Computed values

1. 4H-SiC, complex of a vanadium dopant on a Si site and a vacant C site, 4H polytype, charge +2, spin 1/2, on the hexagonal site of C and the quasi-cubic site of Si, about Cs symmetry, nucleus: C with 4 Si at 1.86 to 1.97 Å, 2.85 Å from the atom with the most spin: HSE isotropic ¹³C hyperfine coupling constant 9.10 MHz, b(¹³C) (where A∥ = a + 2b) 2.59 MHz, spin-up minus spin-down electron count in the atom's Voronoi cell 0.017 electrons, s-orbital spin population in the atom's PAW sphere 0.002 electrons, p-projected spin magnetization within the atom's PAW sphere 0.009 electrons
2. cubic diamond (C), Pd on a lattice site (Pd_C), charge +1, spin 1/2, about C3v symmetry, nucleus: C with 4 C at 1.52 to 1.55 Å, 2.25 Å from the atom with the most spin, mean of 3 alike: r²SCAN on HSE06 geometries (remark: in a test radical the isotropic part was over 25% off the all-electron value) isotropic ¹³C hyperfine coupling constant 40.8 MHz, b(¹³C) (where A∥ = a + 2b) 4.38 MHz